compound; space group; system; theory; remark; result
hydroxylated anatase TiO2(001) at a terminal OH coverage of 4.7 nm⁻²; -; "surface Ti atom (bonded to 5 O, and to Br of the adsorbate; 1.6 Å below the adsorbate-free surface's top heavy atom; one of 4 alike) beside intact adsorbed HfBr4, at a coverage of 0.78/nm²"; r2SCAN+rVV10; the real surface's full reconstruction is left out; "shortest bond length Ti-O 1.76 Å; longest bond length Ti-O 2.03 Å; bond length Ti-Br (to the adsorbate) 2.58 Å"
Ru(0001) surface carrying 4.0 adsorbed iodine atoms per nm², with no termination before adsorption; -; reaction 1/2 I2(g) → I(surface), surface area of 0.76 nm² per cell; RPBE//r2SCAN+rVV10; r2SCAN+rVV10 missed its lab check; "mean reaction energy (from zero up to this coverage) -1.85 eV; mean reaction energy (from 1.3 per nm² up to this coverage) -1.84 eV"
bixbyite indium oxide; -; defect pair of Hf on the In site and an O vacancy (HfIn–VO), indium site having 6 oxygen neighbours, mean distance 2.19 Å, excess of spin-up over spin-down worth 1 μB at charge +2 and 0 μB at charge +1; DFT (r2SCAN); "the pair isn't bound at some charges; the host also self-traps holes; such energies were too low in their lab check"; vertical emission energy if radiative (hole capture at charge +1) 1.00 eV
Ir(cod)Cp adsorbed on Ir(111) precovered with 5.6 NH per nm²; -; 1.61 nm² cell, cod: 1,5-cyclooctadiene; optB88-vdW//rev-vdW-DF2; "the same calculation in rev-vdW-DF2 missed its lab check on clean surfaces; the layer has a lower arrangement that the search missed; the search may have missed a lower arrangement of the layer; it binds differently on the clean surface"; change in adsorption energy from the clean surface (positive if weaker) 0.05 eV
amorphous SiO2 with 4.1 OH per nm²; -; "Cl atom (in Cl4W; bonded to W; one of 4 alike) of the adsorbed product of the step O-H* + O-WCl5* → (O)2WCl4* + HCl (earlier: WCl6 binds at O-H and loses Cl as HCl), coverage 0.69 per nm²"; r2SCAN on r2SCAN+rVV10 geometries; "one small patch, and a learned potential made the glass; the surface is metastable, as it has a lower form; the product may have lower forms"; "Bader charge of Cl (ground state) -0.45 e; range of the initial-state Cl 2p3/2 shifts over the like atoms (highest less lowest) 0.37 eV"
N_O point defect close to the interface of amorphous Al2O3 on amorphous InGa3Zn2O8; -; at a depth of 1.1 Å in amorphous InGa3Zn2O8 from interface 1, with 2 Ga and 1 In nearest neighbors; hybrid DFT (HSE06); "one site in one model; includes a wider rearrangement of the stack; not converged with the cell's size; an unsure charge correction; its depth differs with its charge; this method missed its lab check; includes rebonding"; mass-weighted displacement ΔQ between the charge states (+4/+3) 19.9 amu^½ Å
amorphous Ga-Zn-O with Ga:Zn = 2:1; -; O atom (bonded to 2 Ga and 2 Zn at 1.85 to 2.23 Å), non-defective cell, melt-quench realization 3; r2SCAN with semicore states; "such values missed their lab check; a learned potential made the glass"; quadrupole coupling C_Q of ¹⁷O -3.98 MHz
Pt2Al3; P-3m1; interstitial O, having pushed one Pt off its site; RPBE + defect scattering theory; "not checked against measurements; less reliable, as a host atom has left its site; spin-orbit coupling would change it"; residual resistivity in the dilute limit (averaged over directions) 34.3 μΩ cm per at.%
Ga2O3 (amorphous); -; "O atom (of a hydroxyl; neighbours Ga at 1.99 Å (which has 5 O), Ga at 2.04 Å (5 O), Ga at 2.04 Å (5 O); H at 1.011 Å; 1.01 Å from the defect) at interstitial H (charge -1; as a hydroxyl; nearest metals Ga at 2.4 Å, Ga at 2.5 Å, Ga at 2.6 Å, Ga at 2.6 Å and Ga at 2.9 Å)"; r2SCAN ΔSCF; "a learned potential made the glass; metals trap two of the electrons; includes a lasting rearrangement of the glass; without the cell's charged background, about 0.2 eV higher per unit of positive charge"; core-level O 1s binding-energy shift (relative to its element's mean in the defect-free film) 0.18 eV
alpha-Al2O3; R-3c; Hf on Al's site next to La on Al's site, in its lowest form at each charge; hybrid DFT (HSE06); not checked against measurements; "relaxation volume (charge -1, Fermi level at the valence band top) 33.5 Å³; relaxation volume (charge -1, Fermi level at the conduction band bottom) 25.2 Å³"
amorphous In-Ga-O with In:Ga = 1:2; -; "O atom (bonded to 3 Ga; 3.78 Å from the defect) at an O vacancy holding one H (charge -1; as H on metal; the missing O was bonded to 3 Ga; nearest metals Ga at 1.6 Å, In at 2.2 Å, Ga at 2.3 Å, Ga at 2.9 Å and Ga at 3.4 Å)"; DFT (r2SCAN); "not checked against measurements; a learned potential made the glass; metals trap two of the electrons, and in HSE06 such forms are almost never as stable as charge +1; without the cell's charged background, about 0.2 eV higher per unit of positive charge; with the core hole its sign may differ"; "initial-state O 1s binding-energy shift (relative to its element's mean in the defect-free film) 0.20 eV; initial-state O 1s binding-energy shift (relative to the same atom without the defect) -0.20 eV"
ZrS2; P-3m1; 1T polytype, in tension along [0001], other stresses relaxed; rev-vdW-DF2; the same calculation in r2SCAN+rVV10 missed its lab check; ideal tensile strength (first peak of the true stress) 1.63 GPa
bare diamond(100), with symmetric dimers (2×1); -; "C atom (in C2H5S; bonded to 2 H, C and S) of reacted EtSH (split into C2H5S (on C) and H (on C)), coverage 0.99 per nm²"; PBEsol ΔSCF on r2SCAN+rVV10 geometries; "its lab check passed, but had no case like this; other products may be lower"; "core-level C 1s binding energy (from the vacuum level of the adsorbate-free surface, calibrated to one measured line) 290.57 eV; core-level C 1s binding-energy shift (relative to the substrate's own line) -0.50 eV"
orthorhombic Pmc2₁ MgZnO2 with F at 2.6×10²¹ cm⁻³ on 6.25% of O sites; -; ordered alloy, periodic array of neutral dopants, site beside 2 Mg and 2 Zn, at the undoped r2SCAN lattice, site symmetry m, no spin-orbit coupling; TASK on r2SCAN geometries; "the same calculation in HSE06 missed its lab check; another form is close in energy, and other methods may prefer it"; "optical effective mass along a (undoped host with as many electrons in rigid bands) 0.585 m_e; optical effective mass along b (undoped host with as many electrons in rigid bands) 0.621 m_e; optical effective mass along c (undoped host with as many electrons in rigid bands) 0.593 m_e"
cleavage of hydrogen from surface-bound CH3C(CH2)N, with CH2C(CH2)N and H both staying adsorbed, on NiAl(100) terminated by aluminum; -; -; harmonic transition-state theory on optB88-vdW//rev-vdW-DF2; the same calculation in rev-vdW-DF2 missed its lab check on barriers; "log10 of the forward rate constant in s⁻¹ (200 °C) 5.1; log10 of the forward rate constant in s⁻¹ (300 °C) 6.4; log10 of the forward rate constant in s⁻¹ (400 °C) 7.4; log10 of the backward rate constant in s⁻¹ (300 °C, per site at unit coverages) -2.6"
hexagonal molybdenum phosphide; P-6m2, no. 187; freestanding 0.65 nm thick membrane with (11-20) surface orientation, made, 4 atomic planes, ordered array of 5.6 N adatoms per nm² on the upper surface, at 300 K, current flow in the [0001] direction; PBEsol on rescaled r2SCAN geometries; "not checked against measurements; functionals differ widely on its moments"; "ballistic conductance per width (Fermi level shifted by -0.2 eV) 4.56 G₀/nm; ballistic conductance per width (Fermi level shifted by -0.1 eV) 5.31 G₀/nm; ballistic conductance per width (Fermi level shifted by +0.1 eV) 4.87 G₀/nm; ballistic conductance per width (Fermi level shifted by +0.2 eV) 5.08 G₀/nm"